| compound | space group | system | method | remark | γ_surf [J m-2] | experiment |
|---|---|---|---|---|---|---|
| rock-salt cesium chloride | - | (001) facet, 6.9 Å film | SCAN | doubtful: it includes the strain energy of another functional's geometry | 0.11 | - |
| tellurium-I | - | (0001) facet, 13.9 Å film | PBE+D3(BJ) | - | 0.77 | - |
| ZnAl₂ | P3̄m1 | (101̄0) facet, 14.5 Å film | r²SCAN+D4 | doubtful: it includes the strain energy of another functional's geometry | 1.09 | - |
| GaAl₄As₅ | Cm | (010) facet, 4.0 Å film | r²SCAN+D4 | doubtful: it includes the strain energy of another functional's geometry | 0.76 | - |
| CaCO | I4mm | (100) facet, 5.4 Å film | DFT (PBEsol) | - | 0.56 | - |
| Si₃C | P3m1 | (112̄0) facet, 5.1 Å film | Tersoff (force field) | - | 1.07 | - |
| CoAg | P6̄m2 | (112̄0) facet, 5.3 Å film | DFT (PBE) | doubtful: it includes the strain energy of another functional's geometry | 1.25 | - |
| A-type yttrium oxide | - | (0001) facet, 11.6 Å film | r2SCAN meta-GGA | - | 0.91 | Y2O3 (cubic, Ia-3): mean surface energy 1.66 J/m² (surface enthalpy) |